Relaxed structures from a DFT study of these cases:
- N on Si's site with added H near the interface of SiO2 on Si0.75Ge0.25(001) strained to Si
- N on Si's site near the interface of SiO2 on Si0.75Ge0.25(001) strained to Si

They can include metastable forms and reference structures, such as a clean host or a free molecule. Learned potentials proposed many of the starting structures, and made any amorphous part.

A periodic cell (Ge20H6NO69Si112, net moment 1 μB), relaxed in r2SCAN:
208
Lattice="10.8886 0 0 0 10.8886 0 0.5327 0.1803 30.2467" pbc="T T T"
O 2.838 8.217 0.169
O 8.346 2.734 0.266
Si 1.68 7.123 0.614
Si 3.96 9.339 0.647
Si 1.309 1.313 0.735
Si 4.439 4.141 0.66
Si 7.274 1.587 0.786
Si 7.491 7.414 0.8
Si 9.187 9.146 0.8
Si 9.458 3.806 0.855
Si 2.839 5.442 1.869
Si 2.856 0.063 1.989
Si 8.35 5.55 2.001
Si 0.144 8.23 2.009
Si 5.605 8.232 1.971
Si 5.716 2.794 2.082
Si 8.323 10.897 2.142
Si 0.063 2.638 2.199
Si 4.243 1.426 3.348
Si 1.523 4.097 3.339
Si 4.225 6.803 3.293
Si 7.029 4.173 3.436
Si 9.733 6.835 3.402
Si 1.532 9.58 3.388
Si 6.881 9.581 3.431
Si 9.637 1.342 3.573
Si 2.902 2.787 4.726
Si 2.933 8.205 4.73
Si 8.327 8.217 4.732
Ge 5.544 0.05 4.815
Ge 0.17 5.445 4.788
Ge 5.55 5.463 4.767
Ge 0.168 10.865 4.848
Si 8.344 2.823 4.864
Ge 1.555 1.43 6.175
Ge 6.955 1.428 6.215
Si 4.208 4.095 6.185
Ge 1.555 6.858 6.171
Ge 6.964 6.858 6.153
Si 4.259 9.525 6.226
Si 9.657 9.522 6.185
Si 9.689 4.166 6.269
Si 2.894 10.902 7.546
Si 0.158 2.775 7.573
Si 5.575 2.779 7.577
Si 2.894 5.474 7.57
Si 8.315 5.568 7.634
Si 5.682 8.207 7.637
Si 11.015 8.202 7.555
Si 8.347 10.904 7.563
Si 4.257 1.353 8.896
Si 9.673 1.405 8.914
Si 1.489 4.139 8.919
Si 6.969 4.118 8.92
Si 4.244 6.849 8.932
Si 1.514 9.546 8.883
Si 9.511 7.13 9.021
Si 7.257 9.405 9.022
N 8.601 8.48 9.878
Si 2.872 2.724 10.267
Si 8.303 2.75 10.294
Ge 5.579 5.44 10.316
Ge 10.9 5.52 10.271
Si 2.856 8.203 10.276
Ge 5.642 10.808 10.268
Ge 10.97 10.832 10.278
Si 9.418 9.296 11.309
Ge 1.512 1.342 11.665
Ge 6.883 1.413 11.7
Si 4.202 4.048 11.696
Si 9.644 4.072 11.703
Ge 1.513 6.784 11.67
Si 4.18 9.551 11.68
Ge 6.943 6.781 11.797
Si 8.188 10.69 12.841
Si 10.807 8.066 12.871
Si 11.018 2.69 13.021
Si 5.515 8.201 13.025
Si 2.884 5.4 13.063
Si 8.302 5.372 13.132
Si 2.833 10.873 13.113
Si 5.502 2.749 13.157
Si 9.582 1.177 14.134
Si 1.325 9.391 14.216
Si 1.525 4.023 14.397
Si 4.229 6.835 14.382
Si 6.861 9.502 14.405
Si 6.932 4.076 14.513
Si 9.618 6.774 14.474
Si 4.149 1.383 14.553
Si 10.859 10.71 15.546
Si 8.34 2.534 15.608
Si 2.712 8.116 15.64
Ge 11.048 5.374 15.797
Si 8.242 8.188 15.785
Si 2.996 2.945 15.933
Ge 5.745 5.701 15.853
Ge 5.546 10.876 15.888
O 1.03 0.846 16.266
Si 10.016 3.546 16.898
Si 3.889 9.565 17.039
Si 7.272 1.116 17.129
Si 4.176 4.569 17.086
Si 1.769 6.537 17.106
Si 9.388 9.721 17.074
Si 0.766 1.967 17.409
O 2.272 2.588 17.422
Ge 6.905 7.169 17.494
O 2.994 5.582 17.633
O 8.336 10.861 17.646
H 2.982 10.51 17.748
H 9.505 3.897 18.235
O 6.797 2.014 18.407
O 4.973 3.951 18.366
O 1.083 7.186 18.43
O 9.978 8.942 18.395
Si 5.279 8.545 18.584
O 11.168 1.195 18.745
Si 6.298 3.39 19.097
O 7.51 4.475 19.146
O 9.57 6.394 19.171
Si 10.61 7.651 19.156
Si 7.985 6.023 19.375
O 5.85 9.859 19.416
O 4.72 7.517 19.746
Si 10.911 1.227 20.337
O 5.852 3.073 20.602
O 11.014 8.122 20.65
O 9.323 1.179 20.713
O 0.678 2.589 20.878
Si 5.61 10.4 20.932
O 0.689 10.762 20.946
O 4.621 0.781 21.037
O 7.742 6.335 20.966
O 3.261 2.985 21.242
Si 4.543 7.656 21.357
Si 4.71 2.339 21.472
O 7.029 10.874 21.518
O 1.573 4.96 21.642
Si 10.919 9.43 21.599
O 3.02 7.261 21.724
Si 8.576 0.25 21.825
Si 1.776 3.34 21.788
O 4.925 9.183 21.764
O 9.342 9.713 21.862
O 5.506 6.659 22.179
Si 7.008 6.115 22.402
Si 2.313 6.07 22.56
O 6.99 4.554 22.859
O 5.21 2.533 23.003
O 0.781 9.158 22.995
O 8.701 0.967 23.26
O 1.515 2.806 23.289
O 3.46 5.253 23.358
O 7.684 6.972 23.603
O 1.321 6.691 23.668
Si 6.206 3.511 23.832
H 1.963 3.219 24.035
Si 0.65 8.068 24.178
O 9.999 7.767 24.474
Si 8.094 1.223 24.727
O 7.21 2.578 24.686
O 5.346 4.38 24.895
Si 3.924 5.135 24.892
Si 8.569 7.231 24.934
O 7.196 10.819 25.165
O 1.345 8.625 25.509
O 2.762 4.221 25.566
O 4.057 6.594 25.562
O 9.342 1.466 25.729
O 8.728 5.83 25.749
O 7.944 8.374 25.909
O 5.432 8.862 25.975
H 2.813 10.606 26.078
Si 6.885 9.576 26.168
O 0.771 2.715 26.415
Si 4.539 7.683 26.663
Si 2.128 9.447 26.66
Si 10.16 2.258 26.872
Si 2.05 3.592 26.873
O 9.356 3.631 27.219
Si 8.979 5.213 27.227
O 3.232 8.412 27.288
O 3.132 2.646 27.61
O 5.304 4.184 27.67
O 6.946 10.207 27.668
O 1.649 4.815 27.841
O 5.399 6.863 27.776
O 1.076 9.972 27.776
O 10.199 6.052 27.922
O 5.396 1.477 27.993
O 10.337 1.207 28.101
O 7.616 5.403 28.07
Si 4.59 2.85 28.275
Si 6.033 5.48 28.345
Si 6.178 0.26 28.74
Si 0.591 5.567 28.8
Si 11.037 10.804 28.807
O 1.384 6.773 29.531
O 9.944 9.795 29.465
H 7.755 7.363 29.608
O 5.124 10.221 29.551
O 7.244 0.955 29.73
O 4.459 3.146 29.864
O 10.921 4.495 29.863
H 2.385 2.478 30.045
O 5.785 5.402 29.954
O 1.016 0.405 30.075

A periodic cell (Ge20H6NO69Si112, charge -1), relaxed in r2SCAN:
208
Lattice="10.8886 0 0 0 10.8886 0 0.5327 0.1803 30.2467" pbc="T T T"
O 2.79 8.176 0.156
O 8.306 2.682 0.252
Si 1.634 7.08 0.609
Si 3.915 9.295 0.638
Si 1.262 1.258 0.732
Si 4.385 4.095 0.656
Si 7.229 1.54 0.777
Si 9.419 3.756 0.842
Si 7.422 7.349 0.781
Si 9.114 9.078 0.762
Si 2.783 5.391 1.855
Si 2.809 0.013 1.983
Si 8.296 5.49 1.985
Si 0.068 8.175 1.981
Si 5.546 8.177 1.963
Si 5.658 2.737 2.064
Si 8.262 10.822 2.113
Si 10.907 2.588 2.188
Si 4.19 1.378 3.344
Si 1.476 4.046 3.334
Si 4.155 6.751 3.279
Si 6.976 4.103 3.418
Si 9.673 6.774 3.392
Si 1.447 9.528 3.352
Si 6.818 9.525 3.427
Si 9.587 1.256 3.53
Si 2.85 2.736 4.73
Ge 5.489 5.403 4.733
Si 2.808 8.136 4.689
Si 8.265 8.156 4.722
Si 8.274 2.699 4.818
Ge 0.107 5.372 4.782
Ge 0.117 10.814 4.84
Ge 5.468 10.878 4.813
Ge 6.891 6.789 6.125
Ge 6.893 1.346 6.231
Ge 1.5 1.379 6.183
Si 9.635 4.009 6.2
Si 4.16 4.051 6.179
Ge 1.466 6.799 6.186
Si 4.099 9.474 6.159
Si 9.602 9.47 6.168
Si 8.247 5.378 7.5
Si 5.489 8.141 7.505
Si 5.525 2.736 7.579
Si 10.982 2.688 7.601
Si 2.845 5.428 7.57
Si 10.907 8.139 7.574
Si 2.803 10.842 7.573
Si 8.279 10.798 7.581
Si 4.211 1.315 8.892
Si 1.444 4.101 8.915
Si 6.904 4.092 8.929
Si 4.211 6.79 8.94
Si 9.317 6.941 8.872
Si 7.059 9.216 8.875
Si 1.408 9.484 8.924
Si 9.604 1.304 8.954
N 8 7.891 9.57
Ge 10.87 5.542 10.231
Ge 5.657 10.786 10.228
Si 2.877 2.735 10.274
Si 8.286 2.744 10.289
Si 2.845 8.193 10.271
Ge 5.746 5.614 10.382
Ge 10.839 10.706 10.382
Ge 7.51 7.383 11.52
Ge 1.482 1.326 11.649
Si 4.281 4.128 11.633
Ge 6.91 1.389 11.706
Si 9.665 4.087 11.674
Ge 1.485 6.813 11.674
Si 4.182 9.585 11.652
Si 9.393 9.269 11.819
Si 5.687 8.319 12.891
Si 11.066 2.754 13.019
Si 2.946 5.452 13.02
Si 8.409 5.571 12.991
Si 5.556 2.818 13.12
Si 10.984 8.141 13.078
Si 2.889 10.941 13.107
Si 8.259 10.87 13.063
Si 9.655 1.354 14.267
Si 4.375 6.921 14.257
Si 1.491 9.473 14.322
Si 1.591 4.089 14.38
Si 7.021 4.233 14.395
Si 4.206 1.466 14.54
Si 9.699 6.815 14.529
Si 6.875 9.589 14.461
Si 2.911 8.18 15.64
Si 10.947 10.788 15.577
Si 8.4 2.75 15.663
Ge 11.138 5.422 15.819
Ge 5.803 5.77 15.791
Si 8.288 8.249 15.797
Si 3.043 3.009 15.93
Ge 5.577 10.974 15.924
O 1.117 0.901 16.334
Si 10.105 3.65 16.988
Si 4.245 4.642 17.045
Si 7.324 1.235 17.112
Si 1.875 6.613 17.072
Si 3.985 9.629 17.1
Si 9.438 9.802 17.064
Si 0.838 2.039 17.449
O 2.339 2.675 17.442
Ge 6.961 7.2 17.486
O 3.08 5.653 17.641
O 8.409 10.982 17.599
H 3.006 10.494 17.817
O 5.069 4.031 18.315
O 6.852 2.056 18.448
H 9.699 4.021 18.357
O 1.137 7.291 18.366
O 10.006 9.029 18.408
Si 5.372 8.582 18.605
O 0.352 1.252 18.785
Si 6.357 3.454 19.089
Si 10.67 7.728 19.122
O 7.59 4.513 19.164
O 9.629 6.471 19.177
Si 8.046 6.073 19.367
O 5.985 9.864 19.464
O 4.778 7.561 19.764
Si 10.932 1.276 20.362
O 5.852 3.162 20.586
O 11.102 8.179 20.62
O 9.341 1.209 20.726
O 0.662 2.649 20.919
Si 5.659 10.439 20.944
O 4.669 0.825 20.981
O 7.785 6.366 20.967
O 0.713 10.821 20.995
O 3.263 2.997 21.215
Si 4.728 2.381 21.431
Si 4.588 7.704 21.367
O 1.611 5.002 21.634
Si 10.947 9.46 21.589
O 7.044 10.935 21.592
O 3.067 7.298 21.739
Si 8.61 0.263 21.832
Si 1.797 3.381 21.79
O 4.943 9.238 21.779
O 9.356 9.714 21.812
O 5.55 6.71 22.197
Si 7.046 6.141 22.395
Si 2.354 6.102 22.559
O 7.005 4.581 22.86
O 5.215 2.56 22.97
O 0.764 9.173 23.006
O 8.778 0.931 23.289
O 1.556 2.854 23.297
O 3.49 5.264 23.355
O 7.738 6.985 23.596
O 1.358 6.715 23.667
Si 6.219 3.518 23.81
H 2.014 3.261 24.04
Si 0.674 8.082 24.187
O 10.041 7.747 24.536
O 7.222 2.56 24.638
Si 8.095 1.199 24.72
O 5.355 4.363 24.893
Si 3.932 5.117 24.892
Si 8.59 7.226 24.949
O 7.173 10.804 25.144
O 2.757 4.2 25.549
O 1.394 8.657 25.496
O 4.045 6.568 25.578
O 9.308 1.429 25.762
O 8.705 5.815 25.755
O 7.951 8.374 25.907
O 5.43 8.824 25.957
Si 6.872 9.56 26.153
H 2.836 10.626 26.157
O 0.746 2.69 26.384
Si 4.537 7.66 26.67
Si 2.143 9.448 26.689
Si 2.022 3.568 26.846
Si 10.147 2.231 26.88
O 9.345 3.606 27.216
Si 8.952 5.184 27.229
O 3.24 8.399 27.303
O 3.095 2.615 27.582
O 6.91 10.189 27.65
O 5.263 4.152 27.66
O 1.605 4.786 27.811
O 5.393 6.834 27.78
O 1.06 9.936 27.79
O 10.162 6.03 27.926
O 5.347 1.442 27.981
O 10.345 1.185 28.108
O 7.583 5.346 28.064
Si 4.546 2.817 28.263
Si 6.002 5.438 28.347
Si 6.131 0.225 28.731
Si 0.556 5.527 28.793
Si 11 10.757 28.816
O 9.885 9.745 29.427
O 1.355 6.729 29.513
O 5.083 10.176 29.536
H 7.674 7.303 29.59
O 7.202 0.924 29.707
O 4.396 3.113 29.847
O 10.884 4.444 29.843
O 5.746 5.351 29.95
H 2.322 2.389 29.995
O 0.949 0.328 30.111

A periodic cell (Ge20H6NO69Si112, charge -1), relaxed in r2SCAN:
208
Lattice="10.8886 0 0 0 10.8886 0 0.5327 0.1803 30.2467" pbc="T T T"
O 2.846 8.227 0.159
O 8.354 2.743 0.259
Si 1.687 7.133 0.611
Si 3.968 9.348 0.645
Si 1.318 1.324 0.729
Si 4.444 4.15 0.659
Si 7.281 1.597 0.783
Si 7.5 7.427 0.795
Si 9.193 9.154 0.794
Si 9.465 3.817 0.854
Si 2.845 5.451 1.864
Si 2.865 0.076 1.982
Si 8.359 5.564 1.997
Si 0.149 8.239 2.003
Si 5.616 8.244 1.967
Si 8.329 0.015 2.134
Si 5.722 2.803 2.077
Si 0.074 2.65 2.191
Si 4.249 1.439 3.348
Si 1.533 4.106 3.34
Si 4.237 6.812 3.282
Si 7.036 4.187 3.425
Si 9.744 6.843 3.405
Si 1.537 9.591 3.376
Si 6.887 9.594 3.434
Si 9.645 1.349 3.559
Si 2.908 2.794 4.735
Si 2.945 8.218 4.709
Si 8.335 8.226 4.73
Ge 5.55 0.071 4.821
Si 8.356 2.837 4.841
Ge 0.188 5.453 4.795
Ge 5.551 5.468 4.761
Ge 0.178 10.878 4.838
Ge 6.965 6.861 6.142
Ge 1.559 1.435 6.183
Ge 6.963 1.472 6.207
Si 4.215 4.104 6.195
Ge 1.595 6.868 6.164
Si 4.245 9.543 6.215
Si 9.669 9.537 6.175
Si 9.704 4.153 6.26
Si 8.363 0.061 7.529
Si 0.17 8.22 7.522
Si 0.157 2.762 7.593
Si 5.585 2.804 7.599
Si 2.918 5.486 7.592
Si 8.323 5.548 7.601
Si 5.662 8.217 7.604
Si 2.88 10.902 7.566
Si 4.26 1.36 8.899
Si 1.494 4.144 8.923
Si 9.53 7.134 8.919
Si 7.259 9.427 8.92
Si 1.483 9.566 8.921
Si 9.692 1.375 8.95
Si 6.976 4.155 8.951
Si 4.281 6.86 8.963
N 8.641 8.524 9.651
Si 2.893 2.746 10.282
Si 8.309 2.748 10.292
Ge 10.881 5.528 10.255
Si 2.855 8.21 10.276
Ge 5.648 10.789 10.252
Ge 5.723 5.584 10.404
Ge 10.846 10.709 10.381
Si 9.109 8.981 11.381
Ge 1.485 1.315 11.626
Ge 6.886 1.398 11.692
Si 4.262 4.108 11.679
Si 9.628 4.083 11.713
Ge 1.501 6.784 11.663
Si 4.19 9.535 11.694
Ge 7.204 7.045 11.839
Si 8.154 10.648 12.849
Si 10.771 8.031 12.879
Si 11.014 2.678 13.002
Si 5.499 2.746 13.146
Si 2.88 5.395 13.056
Si 5.509 8.175 13.056
Si 2.821 10.871 13.098
Si 8.28 5.374 13.156
Si 9.572 1.155 14.111
Si 1.305 9.377 14.198
Si 1.516 4.012 14.384
Si 4.204 6.835 14.393
Si 6.815 9.509 14.441
Si 4.137 1.381 14.54
Si 6.933 4.057 14.513
Si 9.623 6.735 14.507
Si 10.847 10.695 15.532
Si 8.334 2.508 15.599
Si 2.685 8.11 15.648
Ge 11.056 5.348 15.82
Ge 5.735 5.687 15.847
Si 8.232 8.179 15.784
Si 2.99 2.942 15.919
Ge 5.517 10.889 15.918
O 1.026 0.816 16.268
Si 10.009 3.516 16.895
Si 7.269 1.106 17.136
Si 4.173 4.559 17.084
Si 1.769 6.52 17.119
Si 3.859 9.561 17.051
Si 9.378 9.709 17.067
Si 0.765 1.947 17.397
O 2.267 2.574 17.411
Ge 6.891 7.163 17.486
O 3.003 5.576 17.653
O 8.33 10.846 17.657
H 2.951 10.476 17.8
H 9.499 3.857 18.238
O 6.819 2.006 18.428
O 4.969 3.924 18.364
O 9.987 8.939 18.394
O 1.084 7.165 18.453
Si 5.268 8.537 18.574
O 11.187 1.183 18.75
Si 6.299 3.383 19.095
O 7.503 4.476 19.159
O 9.559 6.392 19.175
Si 10.605 7.644 19.153
Si 7.971 6.029 19.365
O 5.844 9.848 19.42
O 4.714 7.513 19.752
Si 10.913 1.219 20.332
O 5.849 3.072 20.606
O 9.323 1.169 20.705
O 11.001 8.115 20.655
O 0.672 2.579 20.892
Si 5.607 10.393 20.929
O 4.621 0.777 21.043
O 7.733 6.343 20.964
O 0.687 10.757 20.955
O 3.257 2.978 21.251
Si 4.54 7.656 21.357
Si 4.711 2.336 21.471
O 7.026 10.868 21.52
O 1.571 4.955 21.641
Si 10.915 9.423 21.599
O 3.015 7.262 21.73
Si 8.573 0.248 21.819
Si 1.772 3.334 21.79
O 4.922 9.181 21.772
O 9.341 9.712 21.877
O 5.498 6.657 22.187
Si 7.003 6.118 22.395
Si 2.31 6.066 22.556
O 6.992 4.557 22.856
O 5.21 2.533 23.005
O 0.783 9.151 22.994
O 8.698 0.98 23.25
O 1.513 2.813 23.298
O 3.459 5.249 23.354
O 7.677 6.974 23.601
O 1.318 6.681 23.669
Si 6.208 3.514 23.827
H 1.968 3.229 24.037
Si 0.65 8.062 24.175
O 9.997 7.765 24.468
Si 8.098 1.231 24.719
O 7.211 2.585 24.686
O 5.349 4.386 24.89
Si 3.928 5.141 24.885
Si 8.566 7.233 24.929
O 7.204 10.825 25.159
O 4.064 6.603 25.549
O 1.342 8.615 25.509
O 2.766 4.231 25.565
O 9.351 1.474 25.717
O 8.726 5.832 25.743
O 7.947 8.379 25.904
O 5.437 8.871 25.968
H 2.813 10.599 26.057
Si 6.891 9.584 26.164
O 0.778 2.723 26.411
Si 4.546 7.689 26.654
Si 2.13 9.446 26.652
Si 10.166 2.264 26.865
Si 2.056 3.599 26.872
O 9.361 3.636 27.209
Si 8.985 5.219 27.222
O 3.238 8.415 27.278
O 3.142 2.652 27.6
O 5.314 4.189 27.661
O 6.953 10.217 27.661
O 1.657 4.822 27.838
O 5.41 6.866 27.761
O 1.083 9.981 27.765
O 10.21 6.059 27.906
O 5.402 1.483 27.984
O 10.342 1.21 28.089
O 7.624 5.407 28.066
Si 4.599 2.857 28.27
Si 6.04 5.485 28.341
Si 6.185 0.269 28.737
Si 0.597 5.578 28.796
Si 11.044 10.81 28.803
O 1.392 6.785 29.521
O 9.953 9.8 29.454
O 5.132 10.227 29.542
H 7.764 7.376 29.601
O 7.254 0.97 29.718
O 4.466 3.157 29.856
O 10.92 4.505 29.851
O 5.789 5.41 29.945
H 2.389 2.484 30.028
O 1.025 0.416 30.063

A periodic cell (Ge20H6NO69Si112, net moment 1 μB), relaxed in r2SCAN:
208
Lattice="10.8886 0 0 0 10.8886 0 0.5327 0.1803 30.2467" pbc="T T T"
O 2.798 8.178 0.166
O 8.313 2.687 0.26
Si 1.641 7.083 0.611
Si 3.922 9.298 0.643
Si 1.268 1.26 0.739
Si 4.396 4.101 0.655
Si 7.237 1.543 0.778
Si 9.427 3.759 0.847
Si 7.431 7.352 0.794
Si 9.126 9.086 0.771
Si 2.794 5.397 1.861
Si 2.814 0.013 1.992
Si 8.302 5.49 1.996
Si 0.082 8.181 1.988
Si 5.551 8.18 1.971
Si 5.668 2.742 2.068
Si 8.274 10.833 2.122
Si 10.911 2.59 2.199
Si 4.202 1.38 3.344
Si 1.482 4.054 3.334
Si 4.158 6.755 3.295
Si 6.984 4.099 3.434
Si 9.68 6.783 3.391
Si 1.46 9.53 3.371
Si 6.832 9.527 3.425
Si 9.594 1.265 3.55
Si 2.856 2.738 4.72
Ge 5.5 5.408 4.743
Si 2.821 8.143 4.72
Si 8.275 8.163 4.726
Ge 0.111 5.387 4.777
Ge 5.488 10.879 4.808
Si 8.284 2.705 4.85
Ge 0.117 10.81 4.855
Ge 6.906 6.8 6.133
Ge 1.509 1.383 6.174
Si 4.163 4.05 6.169
Si 9.643 4.051 6.213
Ge 1.441 6.815 6.204
Si 4.145 9.478 6.174
Si 9.601 9.466 6.19
Ge 6.913 1.314 6.25
Si 2.826 5.422 7.546
Si 8.265 5.431 7.539
Si 5.545 8.155 7.545
Si 5.523 2.713 7.555
Si 10.993 2.71 7.577
Si 10.879 8.147 7.627
Si 2.829 10.849 7.551
Si 8.291 10.764 7.638
Si 4.216 1.314 8.888
Si 9.624 1.341 8.931
Si 6.927 4.049 8.881
Si 1.449 4.102 8.91
Si 4.171 6.809 8.892
Si 1.446 9.5 8.9
Si 9.317 6.952 9.006
Si 7.077 9.207 9.012
N 8.024 7.904 9.856
Ge 5.586 5.453 10.246
Si 2.893 2.749 10.258
Si 8.294 2.741 10.289
Ge 10.886 5.517 10.253
Si 2.844 8.198 10.27
Ge 5.636 10.794 10.25
Ge 10.993 10.858 10.315
Ge 7.105 6.978 11.407
Ge 1.548 1.391 11.675
Ge 6.897 1.402 11.694
Si 4.242 4.089 11.672
Si 9.669 4.072 11.683
Ge 1.498 6.802 11.665
Si 9.633 9.51 11.721
Si 4.167 9.586 11.661
Si 5.659 8.289 12.876
Si 11.065 2.75 13.035
Si 2.933 5.452 13.036
Si 8.381 5.544 12.973
Si 10.975 8.141 13.023
Si 8.255 10.86 13.001
Si 5.555 2.805 13.135
Si 2.886 10.938 13.119
Si 9.645 1.329 14.247
Si 4.362 6.909 14.272
Si 1.469 9.468 14.309
Si 1.586 4.085 14.393
Si 7.006 4.223 14.407
Si 6.904 9.553 14.406
Si 4.205 1.454 14.55
Si 9.668 6.838 14.477
Si 8.399 2.735 15.646
Si 2.897 8.182 15.63
Si 10.934 10.781 15.577
Ge 11.112 5.443 15.785
Ge 5.797 5.768 15.803
Si 8.286 8.247 15.79
Si 3.042 3 15.942
Ge 5.601 10.943 15.878
O 1.097 0.918 16.308
Si 10.098 3.66 16.962
Si 7.317 1.226 17.094
Si 4.23 4.641 17.054
Si 1.851 6.622 17.059
Si 3.995 9.628 17.074
Si 9.433 9.8 17.069
Si 0.823 2.042 17.443
O 2.33 2.664 17.444
Ge 6.96 7.2 17.487
O 3.049 5.648 17.616
O 8.401 10.98 17.592
H 3.032 10.537 17.756
O 5.048 4.049 18.332
H 9.669 4.036 18.321
O 6.814 2.061 18.403
O 1.121 7.297 18.351
O 9.985 9.019 18.406
Si 5.365 8.586 18.604
O 11.206 1.253 18.764
Si 6.342 3.451 19.085
O 7.581 4.505 19.143
Si 10.658 7.723 19.125
O 9.624 6.46 19.166
Si 8.044 6.059 19.37
O 5.969 9.874 19.45
O 4.773 7.559 19.752
Si 10.929 1.276 20.354
O 5.862 3.139 20.581
O 11.093 8.175 20.617
O 9.341 1.217 20.729
O 0.679 2.645 20.891
Si 5.655 10.44 20.942
O 4.66 0.82 20.983
O 7.784 6.351 20.963
O 0.711 10.815 20.969
O 3.272 3.008 21.21
Si 4.729 2.376 21.436
Si 4.585 7.697 21.362
O 1.607 5 21.635
Si 10.945 9.462 21.585
O 7.045 10.935 21.574
O 3.065 7.291 21.728
Si 8.607 0.267 21.833
Si 1.801 3.38 21.782
O 4.947 9.23 21.768
O 9.356 9.72 21.806
O 5.552 6.703 22.184
Si 7.045 6.134 22.398
Si 2.351 6.101 22.559
O 7.002 4.575 22.86
O 5.219 2.554 22.971
O 0.767 9.179 22.998
O 8.768 0.931 23.291
O 1.553 2.84 23.282
O 3.487 5.265 23.356
O 7.739 6.981 23.593
O 1.359 6.723 23.665
Si 6.218 3.515 23.816
H 2.003 3.244 24.031
Si 0.673 8.09 24.184
O 10.038 7.755 24.526
O 7.222 2.562 24.647
Si 8.094 1.2 24.727
O 5.352 4.361 24.895
Si 3.929 5.117 24.894
Si 8.592 7.228 24.947
O 7.173 10.806 25.151
O 1.388 8.668 25.493
O 2.756 4.198 25.551
O 4.046 6.566 25.582
O 9.31 1.431 25.765
O 8.715 5.819 25.756
O 7.949 8.372 25.906
O 5.428 8.827 25.962
Si 6.872 9.559 26.156
H 2.837 10.631 26.16
O 0.749 2.688 26.393
Si 4.534 7.662 26.672
Si 2.142 9.453 26.687
Si 10.147 2.233 26.883
Si 2.025 3.568 26.851
O 9.347 3.61 27.223
Si 8.956 5.188 27.23
O 3.236 8.4 27.303
O 3.099 2.619 27.593
O 5.269 4.155 27.668
O 6.912 10.186 27.657
O 1.61 4.786 27.818
O 5.39 6.839 27.787
O 1.063 9.94 27.795
O 10.165 6.03 27.938
O 5.355 1.445 27.992
O 10.343 1.189 28.117
O 7.587 5.356 28.067
Si 4.552 2.82 28.268
Si 6.006 5.445 28.347
Si 6.139 0.227 28.734
Si 0.561 5.528 28.797
Si 11.005 10.763 28.818
O 9.894 9.75 29.44
O 1.361 6.731 29.523
O 5.091 10.184 29.549
H 7.684 7.301 29.604
O 7.21 0.921 29.717
O 4.405 3.116 29.856
O 10.897 4.451 29.86
H 2.336 2.4 30.017
O 5.754 5.358 29.955
O 0.955 0.336 30.116
